Computed values

| Crystal | Case | Method | Remark | min E_seg vs. substitutional solute in bulk Mo (E_seg < 0: segregation favored) [eV] |
|---|---|---|---|---|
| Sb segregated at the Σ5 (210)[001] symmetric tilt grain boundary in bcc Mo | one solute atom per 0.89 nm² | PBEsol | the same calculation in r2SCAN missed its lab check | -0.73 |